Compound  Symmetry  System  Method  Remark  Result
non-crystalline In–Ga–Zn oxide with [In]:[Ga]:[Zn] = 1:3:6  -  O atom (of a hydroxyl; neighbours Zn at 1.97 Å (which has 4 O), In at 2.14 Å (5 O); H at 0.970 Å; 0.97 Å from the defect) at interstitial H (charge +1; as a hydroxyl; nearest metals Zn at 2.5 Å, Zn at 2.5 Å, In at 2.7 Å, Ga at 2.9 Å and Zn at 3.0 Å)  LAK ΔSCF on r2SCAN geometries  a learned potential made the glass; the structure isn't a minimum in HSE06; without the cell's charged background, about 0.2 eV higher per unit of positive charge  oxygen 1s core-level binding energy minus its mean value in the film without defects 1.38 eV
bare Cu(111) slab  -  reaction SiMe2(nBu)(NMe2) → SiMe2(nBu)* + NMe2* (SiMe2(nBu)(NMe2) = butyl(dimethylamino)dimethylsilane), 1.48 nm² cell  rev-vdW-DF2//r2SCAN+rVV10  r2SCAN+rVV10 missed its lab check on barriers  energy barrier with respect to the adsorbed state 1.86 eV; apparent activation energy relative to the separated reactants 0.91 eV
isolated neutral F–Cs atom pair  -  lowest electronic state found, spin-unrestricted  scalar-relativistic LDA  unlike r2SCAN's  Nα − Nβ at R = 0.2 Å 0.00
AlMe2Cl adsorbed on α-cristobalite SiO2(101) with 4.9 Si-CH3 per nm²  -  coverage 0.61 per nm², intact  RPBE-D3//r2SCAN+rVV10  not checked against measurements; counts from the monomer, though the vapour can be largely dimers  adsorbate binding energy Eb (more negative = stronger binding) -0.26 eV
aqueous conversion of [Sb(C4H3O6)(OH)]⁻ (distorted trigonal pyramidal, singlet, ligand bound by 1 alcohol O and 1 carboxyl O, protonated at alcohol O) to [Sb(C4H2O6)(H2O)]⁻ (seesaw, singlet, ligand bound by 2 alcohol O and 1 carboxyl O)  -  balanced by liquid water; ligand, in any protonation state: L-tartrate  LC-ωPBE-D3(BJ)/SMD//B3LYP-D4 with no outer waters  not checked against measurements  standard Gibbs free energy change at 25 °C 8.1 kJ/mol
InGaZnO₄ (amorphous)  -  In atom (bonded to 4 O and 1 H; to 4 O without the defect; 2.15 Å from the defect) at interstitial H (charge -1; as H on metal; nearest metals Zn at 1.6 Å, In at 2.1 Å, Zn at 2.8 Å, In at 3.0 Å and Ga at 3.3 Å)  LAK on r2SCAN geometries  such values missed their lab check, which had only other elements; a learned potential made the glass; usually not the lowest form at this charge  ¹¹⁵In NMR quadrupolar coupling parameter C_Q -110 MHz
Rh(111) (clean surface)  -  F atom (bonded to Rh of the surface; one of 2 alike) of reacted SF6 (split into F3S (on Rh) and 3 × F (on Rh)), coverage 1.01 per nm²  r2SCAN ΔSCF on r2SCAN+rVV10 geometries  not checked against measurements; other products may be lower  F 1s BE shift (after adding the work function of the surface without adsorbates, reference: F attached to S in SF₆ vapor) -6.90 eV; initial-state F 1s chemical shift referenced to S-bonded F in the free SF₆ molecule, after adding the surface's pre-adsorption work function -2.42 eV; F 1s BE shift due to final-state effects, referenced to F bound to S in SF₆ vapor (WF of the adsorbate-free surface added to the BE) -4.48 eV
Pd atom adsorbed on free-standing defective graphene with a tetravacancy, one C and its first-neighbour shell being absent  -  -  r2SCAN+rVV10  this method missed its lab check  adsorption energy at the most stable site, relative to the isolated atom (positive = bound) 4.03 eV; energy of the Pd atom at its global minimum site, bulk Pd as reference 0.41 eV; energy relative to an adatom on the pristine sheet at its deepest site -2.51 eV
isolated neutral S–Cr atom pair  -  lowest electronic state found, spin-unrestricted  scalar-relativistic MP2  unlike r2SCAN's  Nα − Nβ at R = 0.4 Å 0.00; Nα − Nβ at R = 0.8 Å 2; Nα − Nβ at R = 0.9 Å 0.00; Nα − Nβ at R = 1 Å 0.00; Nα − Nβ at R = 1.1 Å 2; Nα − Nβ at R = 1.2 Å 2
yttrium–cerium co-doped tetragonal ZrO₂ (P42/nmc), on 12.5% and 6.25% of cation sites respectively, with 3.12% of O sites vacant as compensation  -  stress-free, one quasi-random Zr26Y4Ce2O62 cell  HSE06  not checked against measurements; the tetragonal cell is distorted, and is tetragonal only on average  smallest pseudocubic lattice constant 5.147 angstrom; intermediate pseudocubic lattice constant 5.153 angstrom; max(apc, bpc, cpc) 5.202 angstrom
the gas-phase dissociation TaCl4(NH2) → TaCl3(NH2) + Cl  -  -  B2GP-PLYP-D3(BJ)//ωB97X-D3(BJ)  not checked against measurements  dissociation energy at 0 K 4.02 eV
gaseous Ni(OH)  -  name: hydroxonickel  CCSD(T)//ωB97X-D3(BJ)  not checked against measurements; spin-contaminated; a ground state's spin is unsure  AEA 1.08 eV
monoclinic (P21/c) ZrO2 with La on 3.12% of the cation sites, Al on 3.12% of the cation sites and compensating vacancies on 1.56% of the O sites  -  stress-free, one quasi-random Zr30LaAlO63 cell  r²SCAN  not checked against measurements  energy relative to the polar o-phase (Pca2_1) -35.0 meV per formula unit
[SiF₄(OH)₂]²⁻(aq)  -  octahedral, singlet  B3LYP-D4/C-PCM with no outer waters  -  harmonic wavenumber of the highest-frequency mode 3836 cm⁻¹
SiBr₃N(CH₃)₂ adsorbed on the Si-terminated C54 TiSi₂(111) surface  -  -  rev-vdW-DF2  -  C-N bond length of the adsorbed species 1.47 angstrom; N-Si bond length of the adsorbed species 1.73 angstrom; d_max(Si-Br) within the adsorbate 2.23 angstrom
cyclopentadiene dehydrogenation (C5H6* → C5H5* + H*) on Hf/N-terminated HfN(100)  -  -  rev-vdW-DF2  the program warned about an electronic state  transition-state C–H bond length for the bond being broken 1.68 angstrom; absolute value of the transition-state imaginary frequency, frozen slab 865 cm⁻¹; transition-state net Bader charge of the adsorbate -1.18 e; zero-point energy correction to the forward activation energy -0.14 eV
the aqueous oxidation of the Si-H bond of SiH(SiH3)2-H (a cluster model of silicon) by H2SO5  -  3 further explicit waters, etchant at 1 mol/L, its parts already together, one-step oxidation  LC-ωPBE-D3(BJ)/SMD//B3LYP-D4  this method missed its lab check  G_rel of the reactant complex (RC) at 25 °C, with the infinitely separated reactants set to zero 30.6 kJ/mol; Gibbs energy of the transition state relative to the separated reactants (Si-O forms, H-O forms, Si-H breaks, O-O breaks and H transfer, 25 °C) 163.7 kJ/mol; ΔGPC relative to isolated reactants (T = 25 °C) -404.1 kJ/mol
InCd₃  Pm3̄m  r2SCAN structure  HSE06  the lattice has imaginary phonons at 295 K in one or more functionals  average carrier speed at the Fermi level 17.1 ×10⁵ m/s
one Na atom on free-standing pristine monolayer MoS₂ in the 1H phase, under 4% biaxial tension  -  -  r2SCAN+rVV10  not checked against measurements  through-plane migration barrier across the sheet from the landing site 5.62 eV
silicon–nitrogen bond rupture in a cluster model of polysilazane or hydrogen-rich nitride, SiH₂(NH₂)-NHSiH₃, through acid hydrolysis with the H₃O⁺ ion in aqueous media  -  3 further explicit waters, etchant at 1 mol/L, associative path  ωB97M-V/SMD//B3LYP-D4  this method missed its lab check; no saddle was found, so a constrained structure stands in for it  electronic energy change from the separated reactants to the first transition state (forming the Si-O bond) -59.8 kJ/mol; electronic energy of the fourth transition state (Si–N bond breaking) with respect to the isolated reactants -88.7 kJ/mol
Al(iPr2AMD)(C₂H₅)₂ adsorbed on CoAl(110) with mixed Al–Co termination  -  iPr-amd: N,N'-diisopropylacetamidinate  rev-vdW-DF2  some starts fell apart, so it may be short-lived  smallest bond length between Al of the adsorbate and Co of the surface 2.42 angstrom; shortest bond from adsorbate Al to surface Al 3.06 angstrom; smallest bond length between N of the adsorbate and Al of the surface 2.05 angstrom; smallest bond length between N of the adsorbate and Co of the surface 2.04 angstrom; d_max(Al-C) within the adsorbate 2.03 angstrom; max. C-C bond length (adsorbate) 1.54 angstrom
Cl dopant at the O site of amorphous Ga-Zn-O with cation ratio Ga:Zn = 1:5  -  at an O site originally bonded to Ga at 1.80 Å, Ga at 1.82 Å, Zn at 1.96 Å  DD-PBE0  a learned potential made the glass; not checked against measurements; one site in one model  ΔE for filling V_O with ½Cl₂ (q = 0 → +1, EF = E_CBM, negative if favorable) -0.09 eV; ΔE for filling V_O with ½Cl₂ (q = +2 → +1, EF = E_CBM, negative if favorable) -2.66 eV
reaction [In(H₂O)₆]³⁺ + SO₄²⁻ ⇌ [In(SO₄)(H₂O)₅]⁺ + H₂O in aqueous solution  -  ligand, in any protonation state: sulfate  PBE0-D3(BJ)/SMD//B3LYP-D4 with 12 explicit outer waters  the same calculation in ωB97M-V/SMD missed its lab check; the method's mean absolute error on like measurements is 2.2 log units  log K for binding at 25 °C 7.9
Ruddlesden-Popper form of Sr₃Ti₂O₇  -  (001) film clamped to the lattice of SrMoO3, space group Fmm2, the ideal Ruddlesden-Popper cell's axes a ≤ b  r2SCAN+rVV10  not checked against measurements; functionals give different space groups  length of lattice vector a 3.961 angstrom; unit cell parameter b 3.961 angstrom; c-axis lattice constant 20.056 angstrom; V per formula unit 157.34 Å³; average bond angle at the anions bridging octahedra 176.0 deg